Computed values

PBEsol predicts that Dy4SiSe3 in I4/mmm (remark: doubtful: the run may have ended in a false, metastable or unconverged electronic or spin state) has a density of 7.947 g/cm3, an average nearest-neighbor distance ⟨dNN⟩ of 2.868 Å, a cell parameter a of 5.752 Å, a cell parameter along the c axis of 11.56 Å and a ⟨dNN⟩ (Dy site, 6-fold coordination) of 2.881 Å.
PET-OMat-S (machine-learned potential) gives ordered ErTe0.5S0.5 in R-3m a formation energy per atom of -1.60 eV atom⁻¹.
vdW-DF-cx predicts that Al3Pd7 in C2/m (biaxial ε∥ = -1.6%, (010) plane) has a density of states N(E) averaged over approximately EF ± 0.2 eV of 0.298 states/eV per atom.
PBEsol gives W3MoSi8 in Cmmm (+1.2% biaxial strain in the (010) plane) a computed band gap of 0.00 eV.
PBEsol gives CSi4 in Imm2 (remark: doubtful: the k-mesh, or the interpolation on it, may be too coarse) a density of states N(E) averaged over approximately EF ± 0.2 eV of 0.072 states/eV per atom.
HSE06 gives ordered CsMg0.5Cd0.5AgS2 in C222 a photon energy at which the absorption coefficient reaches 10 μm⁻¹ of 4.173 eV, a power reflection coefficient at 589 nm of 12.93 %, a real part of the complex refractive index at 589 nm of 2.123, a k (589 nm) of 0.000, a real part of the complex refractive index at 193 nm of 2.000 and a k (193 nm) of 1.340.
PBEsol gives Co12Ag3Pd in P-6m2 a density of 9.886 g/cm3, an average nearest-neighbor distance ⟨dNN⟩ of 2.441 Å, a cell parameter a of 5.159 Å, a cell parameter along the c axis of 8.286 Å and a ⟨dNN⟩ (Ag site, 12-fold coordination) of 2.645 Å.
HSE06+D3(BJ) gives SbTeSe4 in P2/m a density of states N(E) averaged over approximately EF ± 0.4 eV of 0.301 states/eV per atom.
HISS predicts that Os4MnV5 in P4/mmm has a density of states N(E) averaged over approximately EF ± 0.2 eV of 0.860 states/eV per atom.
RS-DDH predicts that K2CaSe2 in P-3m1 (biaxial ε∥ = +0.8%, (10-10) plane) has a computed band gap of 3.42 eV.
As measured, unstrained Ta2N (phase not stated) has a band gap of 0 eV (metallic, no gap). HSE12 predicts that hexagonal ditantalum nitride in P-31m (uniaxial [1-100] strain of +1.2%) has a computed band gap of 0.00 eV.
r2SCAN predicts that Rh2Ta in Cmmm (biaxial ε∥ = +1.5%, (100) plane) has a cell parameter a of 3.853 Å, a b lattice parameter of 12.19 Å, a cell parameter along the c axis of 3.871 Å, a density of 14.13 g/cm3, an average nearest-neighbor distance ⟨dNN⟩ of 2.704 Å and a shortest Rh–neighbor distance in the first coordination shell of 2.687 Å.
PBEsol gives NbTaCN in Cm a cell volume per atom of 10.8 Å3/atom.
r2SCAN predicts that In2Ga2AlSb5 in C2221 (+1% biaxial strain in the (001) plane, other dimensions held) has an average nearest-neighbor distance ⟨dNN⟩ of 2.724 Å, a shortest Al–neighbor distance in the first coordination shell of 2.688 Å and a longest Al–X distance (X = first-shell neighbor) of 2.699 Å.
PET-OMat-S (machine-learned potential) predicts that Co3NbSi4 in R3 (remark: without LO-TO splitting) has a highest phonon wavenumber at q = 0 (without LO–TO splitting) of 425 cm^-1.
PBEsol+DMFT predicts that ruthenium(III) iodide in P63/mcm (+4.5% [0001]/[1-100] shear strain) has a largest paramagnetic-state d-shell local moment at long times of 0.366 μ_B, a largest instantaneous d-shell moment m_inst of 1.457 μ_B and a quasiparticle mass enhancement factor m*/mb of 1.297.